Computed values

r2SCAN+rVV10 with HSE06 band edges predicts that a RbF(100) (Fm-3m)/Cu3VSe4(100) (P-43m) heterostructure has a valence offset (film less substrate) of -3.13 eV and a conduction offset (film less substrate) of 2.91 eV.
r2SCAN+rVV10 with HSE06 band edges gives a BaO(100) (Fm-3m)/AlInP2(100) (P-4m2) [zincblende (110)] heterostructure a valence offset (film less substrate) of -1.07 eV and a conduction offset (film less substrate) of -0.0320 eV.
r2SCAN+rVV10 with HSE06 band edges predicts that a SrCl2(110) (Fm-3m)/BaSiF6(10-10) (R-3m) heterostructure has a valence offset (film less substrate) of 3.97 eV and a conduction offset (film less substrate) of 0.299 eV.
r2SCAN+rVV10 with HSE06 band edges gives a SnSe2(0001) (P-3m1)/MgTe(10-10) (P6_3mc) heterostructure a valence offset (film less substrate) of -0.473 eV and a conduction offset (film less substrate) of -2.32 eV.